Simulation summary

- Hf2ZrS4Se2 in C2/m, sheet, 2 layers: PBE+D3(BJ) IP 5.88 eV
- W₂SSe₃ in #12, two-dimensional (2D) nanosheet, layer number N = 1: DFT-LDA (remark: doubtful) IP 5.67 eV
- GaAlO₃, (100) thin film, ≈12-Å-thick layer with the outermost Al substituted by In, indices in the ordered crystal's lattice basis: HSE06@PBE IP 7.81 eV
- In₅P₄As in #119, (100) surface plane, 4.2 Å slab: r²SCAN IP 5.50 eV
- CdHgSSe in #160, (112̄0) surface plane, 6.4 Å slab: PBE+D3 IP 5.59 eV
- Al2Ga3P5 in I-4m2, (100) surface, 3.9 Å film: DFT-LDA IP 5.96 eV
- W₃Se₅S, two-dimensional (2D) nanosheet: rev-vdW-DF2 (remark: doubtful) IP 5.51 eV
- In₃GaSe₄, two-dimensional (2D) nanosheet: PBEsol+D3 (remark: doubtful) IP 5.86 eV